Compound  Space group  Theory  Result
intermetallic CaAu3Ga  Pa-3, cubic  DFT-r2SCAN  Ga quadrupolar coupling magnitude 26.3 MHz; highest zero-field quadrupole resonance frequency of the Ga nuclei 13.1 MHz
ZrS2 (zirconium(IV) sulfide)  P63/mmc, hexagonal  r2SCAN+rVV10  density of states effective mass for electrons 1.5 m0; effective density of states in the conduction band at 300 K 4.8e+19 per cm³; energy of the next conduction band above the lowest one 0.24 eV; effective hole mass 0.72 m0; valence-band density-of-states effective mass 3.3 m0; N_V (300 K) 1.5e+20 per cm³
Pd7Zn  I4/mmm  DFT-r2SCAN  average QTAIM charge of Pd -0.09 e; average QTAIM charge of Zn 0.60 e
intermetallic Y2Ni3CuAl4  P-4m2, tetragonal  DFT-r2SCAN  average Bader volume per Y atom 15.5 Å³; average Bader volume per Ni atom 24.5 Å³; average Bader volume per Cu atom 20.4 Å³; average Bader volume per Al atom 9.9 Å³
Nb12In3Si  Pmmm  DFT-r2SCAN  average QTAIM charge of Nb 0.30 e; average QTAIM charge of In -0.80 e; average QTAIM charge of Si -1.17 e
rubidium magnesium gallium fluoride (RbMgGaF6)  Imma, orthorhombic  DFT-HSE06  calculated minimum direct band gap 8.10 eV; calculated band gap including spin-orbit coupling 7.97 eV
potassium palladium platinum oxide (K2PdPtO4)  Amm2, orthorhombic  DFT-HSE06  max abs(m) in Pt atomic spheres 0.57 μ_B; max abs(m) in O atomic spheres 0.27 μ_B
intermetallic GdV2Al20  Fd-3m, cubic  DFT-r2SCAN  aluminum 3p occupation number per atom 2.1; barycentre of the filled part of the Al 3p band referenced to the Fermi energy -4.34 eV